[r2SCAN+rVV10] RbCuCl2 (R-3m): electron density of states mass = 0.67 m_e, effective density of conduction states at 300 K = 1.4e+19 per cm³, distance to the next conduction band = 2.93 eV, hole mass = 16 m_e, hole density of states mass = 21 m_e, effective density of valence states at 300 K = 2.4e+21 per cm³
[r2SCAN+rVV10] RbCuSbCl6 (P1): electron density of states mass = 13 m_e, effective density of conduction states at 300 K = 1.2e+21 per cm³, distance to the next conduction band of its spin = 2.27 eV, hole mass = 11 m_e, hole density of states mass = 8.8 m_e, effective density of valence states at 300 K = 6.6e+20 per cm³
[r2SCAN+rVV10] CsCeP2S6 (P21/c): electron density of states mass = 18 m_e, effective density of conduction states at 300 K = 2e+21 per cm³, distance to the next conduction band of its spin = 0.00 eV, distance to the conduction bottom of the other spin = 0.04 eV, hole density of states mass = 21 m_e, effective density of valence states at 300 K = 2.4e+21 per cm³
[r2SCAN] CaMgB2O5 (P21/c): electron density of states mass = 0.52 m_e, effective density of conduction states at 300 K = 9.4e+18 per cm³, distance to the next conduction band = 0.46 eV, hole mass = 6.4 m_e, hole density of states mass = 5.8 m_e, effective density of valence states at 300 K = 3.5e+20 per cm³
[r2SCAN+rVV10] C2PCl9 (R-3m): electron density of states mass = 2.7 m_e, effective density of conduction states at 300 K = 1.1e+20 per cm³, distance to the next conduction band = 0.02 eV, hole mass = 5.2 m_e, hole density of states mass = 10 m_e, effective density of valence states at 300 K = 8.3e+20 per cm³
[r2SCAN+rVV10] BaGa4Se7 (Pc): electron density of states mass = 0.24 m_e, effective density of conduction states at 300 K = 2.9e+18 per cm³, distance to the next conduction band = 0.24 eV, hole mass = 0.95 m_e, hole density of states mass = 1.4 m_e, effective density of valence states at 300 K = 4.2e+19 per cm³
[r2SCAN] Sr3CaNb2O9 (P21/c): electron density of states mass = 1.4 m_e, effective density of conduction states at 300 K = 4.4e+19 per cm³, distance to the next conduction band = 0.00 eV, hole mass = 13 m_e, hole density of states mass = 12 m_e, effective density of valence states at 300 K = 1e+21 per cm³
[r2SCAN+rVV10] K2BeTe2 (Ibam): electron density of states mass = 1.2 m_e, effective density of conduction states at 300 K = 3.3e+19 per cm³, distance to the next conduction band = 0.61 eV, hole mass = 2.0 m_e, hole density of states mass = 3.9 m_e, effective density of valence states at 300 K = 2e+20 per cm³